HfWN (space group P31m), N-site B (site 2 of 2), 1 in every 9 substituted | WC | mean density of states in a window of roughly ±0.4 eV centred on EF 0.316 states/eV per atom
ordered PtS0.4Se1.6 (space group P-3m1), neutral Se antisite on the S site, cell size N_atoms = 45 | DFT (r2SCAN) | mean density of states in a window of roughly ±0.4 eV centred on EF 0.209 states/eV per atom